Computed values

Q: What does PBEsol on r2SCAN+rVV10 geometries give for an unsupported 6-cation-layer (001) slab cleaved from ferroelectric o-Hf0.5Zr0.5O2 (Pca21) (H2O coverage of 4 per 26 Å² on each side, polar axis along [001], Hf and Zr on alternating planes, faces identified by the as-cut polarization) (remark: not checked against measurements; the film left that phase as it relaxed, and what it became depends on the search; some molecules are loosely bound and turn easily; sensitive to the arrangement of H)?
A: The E_vac at the face with positive polarisation charge referenced to E_vac at the face with negative polarisation charge is -1.53 eV.